Computed values

According to RPBE, B diffusion in bulk Rh (remark: the same calculation in r2SCAN missed its lab check) has an energy of the substitutional B above the most stable state of B there of 1.25 eV and an energy of the interstitial B above the most stable state of B there of 0.00 eV.